First-principles data

r²SCAN gives the (113) surface of Sc2CuGa8 (P4/mmm) an electron work function of 4.32 eV.

r²SCAN predicts that a (010)-oriented orthorhombic TmCo2Ga3 surface (No. 63) has an electron work function of 4.20 eV.

r²SCAN predicts that CrB-type niobium monoboride (No. 63) has an e-ph-limited resistivity at 300 K, minimised over current direction of 8.34 μΩ·cm.

r²SCAN gives tetragonal ordered NiIn0.2Al0.8 (No. 123) a crystal density of 6.91 g/cm3, a signed distance to the hull of all other phases (positive above) of 28 meV per atom, an E_coh of 4.56 eV/atom and an electronic density of states at the Fermi level N(EF) of 0.42 per eV per atom.

r²SCAN predicts that cubic NaEuIrH6 (No. 216) has a crystal density of 6.20 g/cm3, a signed distance to the hull of all other phases (positive above) of -52 meV per atom and an E_coh of 3.35 eV/atom.

HSE06 predicts that Ruddlesden-Popper Ba2ZrO4 has a theoretical smallest direct gap of 4.81 eV, a theoretical band-gap energy (incl. SOC) of 4.62 eV, a crystal density of 6.07 g/cm3 and a signed distance to the hull of all other phases (positive above) of -10 meV per atom.

r²SCAN predicts that LaInO (P4/nmm) has a net spin moment of 0.00 μ_B/atom.

r2SCAN+rVV10 predicts that a (411)-oriented anti-Th3P4-type Y4Sb3 surface has an E_surf of 1.12 J/m^2.

r²SCAN predicts that orthorhombic MgIrIn2 (No. 63) has an enthalpy of formation of -0.32 eV/atom.

HSE06 gives Gd3CuO6 (P-1) an enthalpy of formation of -2.77 eV/atom.

r2SCAN+rVV10 gives monoclinic ordered Zr0.5Ti0.5S3 (No. 6) a modulus of elasticity in shear of 26 GPa and an E of 66 GPa.

r2SCAN+rVV10 gives orthorhombic NaY(SeO3)2 (No. 33) an enthalpy of formation of -1.95 eV/atom.

r²SCAN predicts that a (20-23)-oriented hexagonal InTi3N2 surface (No. 194) has an E_surf of 1.71 J/m^2.

r²SCAN predicts that a (321)-oriented tetragonal Zr5AlSn2 surface (No. 140) has an electron work function of 3.83 eV.

r²SCAN gives hexagonal Zr2CdN (No. 194) a crystal density of 7.31 g/cm3, a signed distance to the hull of all other phases (positive above) of -2 meV per atom, an E_coh of 5.39 eV/atom and an electronic density of states at the Fermi level N(EF) of 0.37 per eV per atom.

Meep, on r2SCAN+U with the gap of HSE06 gives triclinic V2Si2O7 (No. 2) a WGP ER (λ = 365 nm) of 0.6 dB and a pass-axis transmittance of the wire grid at 365 nm of 94 %.

r²SCAN predicts that orthorhombic CuMg2InS4 (No. 31) has a r2SCAN electronic dielectric constant of 5.34.

r²SCAN gives a (010)-oriented orthorhombic lead tetraborate surface (No. 31) an ionization potential (IP) of 6.88 eV.

r2SCAN+U predicts that triclinic nickel metavanadate has a MFP above which phonons contribute half of κL at 300 K from the Boltzmann transport equation with r²SCAN+U of 32.3 nm and a 4-phonon to total scattering rate ratio τ_4ph⁻¹/τ_tot⁻¹ for heat-carrying modes (phonon BTE, r2SCAN+U, 300 K) of 5.7 %.

HSE06 gives trigonal CaZn2F6 (No. 162) a theoretical smallest direct gap of 7.59 eV.

harmonic phonons (r2SCAN, with PBEsol+U's Born charges) predicts that rhombohedral nickel orthotellurate (No. 146) has a r2SCAN zero-point vibrational energy of 68.8 meV per atom, a highest r2SCAN phonon frequency of 684 cm^-1, an ω_min at cell-doubling q-points (r2SCAN, negative if imaginary) of 110 cm^-1, a r2SCAN first phonon gap ω_top/ω_bottom (no gap = 1) of 1.05 and a harmonic vibrational heat capacity per unit volume at 298 K calculated with r2SCAN of 3.03 MJ/(m³·K).

r2SCAN+rVV10 gives monoclinic InAl2As3 (No. 9) a volume of 24.3 Å3/atom.

r²SCAN predicts that trigonal ordered In0.5Al0.5N (No. 156) (temperature: 300) has a lattice thermal conductivity along [001] at 300 K obtained by solving the BTE with r2SCAN force constants of 70.35 W m⁻¹ K⁻¹ and a r2SCAN isotope effect P = (κ_pure − κ_nat)/κ_nat on the lattice thermal conductivity at 300 K of 0.98 %.

r2SCAN+rVV10 gives orthorhombic Ba3Ga4 (No. 71) a volume of 32.0 Å3/atom.

r²SCAN gives orthorhombic Ca4CrN4 (No. 62) a crystal density of 3.00 g/cm3, a signed distance to the hull of all other phases (positive above) of 48 meV per atom and an E_coh of 4.49 eV/atom.

r²SCAN predicts that a (113)-oriented monoclinic Ag8Au3 surface (No. 12) has an E_surf of 0.92 J/m^2.

strained cells' stresses (r2SCAN+rVV10) predicts that cubic Na3TeF (No. 221) (temperature: 900, bands: hse06, carriers: holes, doping: 19) has a P-wave modulus (AMSET input) of 68 GPa.

r²SCAN gives the (100) surface of Ti5N2 (C2/c) an electron work function of 3.89 eV.

r²SCAN gives cubic V3Zn (No. 223) an enthalpy of formation of -0.02 eV/atom.

Boltzmann equation in r2SCAN+rVV10, with Ag's mass set to 54 predicts that AgIn5Se8 (P-42m) (temperature: 300, mass of: Ag, mass: 54.0) has a r2SCAN Boltzmann-transport lattice thermal conductivity κ_lat at 300 K, averaged over x, y and z, with the mass of one element artificially changed of 2.20 W m⁻¹ K⁻¹, a lattice thermal conductivity along the most conductive direction at 300 K (BTE, r2SCAN, atomic mass of one element changed) of 2.73 W m⁻¹ K⁻¹, a lattice thermal conductivity along the least conductive direction at 300 K (BTE, r2SCAN, one element's atomic mass modified) of 1.12 W m⁻¹ K⁻¹, a lattice thermal conductivity anisotropy κ_max/κ_min at 300 K with one element's mass changed (BTE, r2SCAN) of 2.44, an orientationally averaged lattice thermal conductivity κl at 300 K with monoisotopic elements and mass substitution on one species (Peierls–Boltzmann equation, r2SCAN) of 2.22 W m⁻¹ K⁻¹ and a mean relative phonon linewidth at 300 K (BTE, r2SCAN, one element's mass changed) of 1.89 %.

HSE06 gives Ca4OF6 (P42/nmc) (temperature: 300) a lattice thermal conductivity along the most conductive direction at 300 K from the Boltzmann transport equation with HSE06 of 4.65 W m⁻¹ K⁻¹, a HSE06-BTE average κ_lat at 300 K with no isotope scattering of 4.60 W m⁻¹ K⁻¹, a Γ_4ph/Γ_total of heat-carrying modes (300 K, BTE, HSE06) of 9.9 %, a phonon mean free path at 50% cumulative lattice thermal conductivity at 300 K (BTE, HSE06) of 16.6 nm, a lattice contribution to the a-axis thermal conductivity at 300 K (HSE06 + BTE) of 4.65 W m⁻¹ K⁻¹ and a bb component of the lattice thermal conductivity tensor at 300 K (BTE with HSE06 force constants) of 4.65 W m⁻¹ K⁻¹.

r²SCAN gives orthorhombic In5As3S3 (No. 25) an aa component of the lattice thermal conductivity tensor at 300 K (BTE with r2SCAN force constants) of 7.42 W m⁻¹ K⁻¹, a b-axis κl at T = 300 K obtained by solving the BTE with the r²SCAN functional of 2.76 W m⁻¹ K⁻¹, a lattice thermal conductivity along [001] at 300 K obtained by solving the BTE with r2SCAN force constants of 4.78 W m⁻¹ K⁻¹, a κ-weighted median phonon MFP (r2SCAN, BTE, 300 K) of 107.6 nm, a directionally averaged lattice thermal conductivity κl at 300 K for a monoisotopic composition (Peierls–Boltzmann equation, r2SCAN) of 5.00 W m⁻¹ K⁻¹ and a 4-phonon to total scattering rate ratio for heat-carrying modes (phonon BTE, r2SCAN, 300 K) of 28.9 %.